TASK gives arsenic vacancy near the interface of (110)-oriented In0.5Ga0.5As with Al2O3 (0.6 Å into the In0.5Ga0.5As from interface 1, the upper (110) face of In0.5Ga0.5As against Al2O3, at a site bonded to 1 Al + 2 Ga + 1 In) (remark: one site in one model; includes a wider rearrangement of the stack; not converged with the cell's size; the same calculation in HSE06 missed its lab check) an Et − Ev (+1/-1), In0.5Ga0.5As of 0.30 eV.